DFT results

β-Si₃N₄(0001) (6.0 NH₂/nm², 6.0 NH/nm²), surface N atom (bonded to 2 Si, and to Hf of the adsorbate; 1.5 Å below the adsorbate-free surface's top heavy atom) beside the adsorbed product of the step Hf-N-H* + AlMe3 → Hf-N-AlMe2* + CH4 (earlier: HfCl4 binds at N-H and loses Cl as HCl, then NH3 replaces the grafted group's Cl with NH2, releasing HCl (three times)), 0.67 nm⁻² coverage by PBEsol ΔSCF on r²SCAN+rVV10 geometries (remark: its lab check passed, but had no case like this; the product may have lower forms) → core-level N 1s binding energy (from the vacuum level of the adsorbate-free surface, calibrated to one measured line) 399.60 eV, core-level N 1s binding-energy shift (relative to the substrate's own line) -0.95 eV
amorphous In-Ga oxide (In:Ga = 1:1), In atom (neighbours O at 2.05, 2.08, 2.14, 2.15 and 2.44 Å; nearest metal In at 3.19 Å; 3.5 Å from the defect) at an O vacancy (charge +1; the missing O was bonded to 1 In and 2 Ga; nearest metals Ga at 1.7 Å, Ga at 2.0 Å, In at 2.3 Å, In at 3.5 Å and In at 3.5 Å) by HSE06 on r²SCAN geometries (remark: a learned potential made the glass; this form is never the stable one in HSE06) → net s spin on the atom (in its PAW sphere) 0.002 electrons, net p spin on the atom (in its PAW sphere) 0.001 electrons, net d spin on the atom (in its PAW sphere) 0.000 electrons
MoOBr₂ on β-Mo₂N(001) with both Mo and N atoms in the terminating layer by detailed balance with unit sticking on r²SCAN+rVV10//rev-vdW-DF2 (remark: the same calculation in rev-vdW-DF2 missed its lab check on binding energies; some starts fell apart, so it may be short-lived) → log10 of the desorption rate constant in s⁻¹ (200 °C) -33.9, log10 of the desorption rate constant in s⁻¹ (300 °C) -24.7, log10 of the desorption rate constant in s⁻¹ (400 °C) -18.3
gaseous GeCl2, name: germanium dichloride by ωB97M-V without VV10//ωB97X-D3(BJ) (remark: not checked against measurements) → mean static electronic polarizability 9.00 Å³